We ran LAK ΔSCF on r2SCAN geometries on a Ga atom (neighbours O at 1.77, 1.87, 1.89 and 1.89 Å; nearest metal Ga at 2.78 Å) in amorphous-phase InGaZnO₄ (defect-free, quenched sample 8) (remark: not checked against measurements; a learned potential made the glass) and found that its gallium 2p core-level binding energy minus its mean value in the film without defects is 0.24 eV.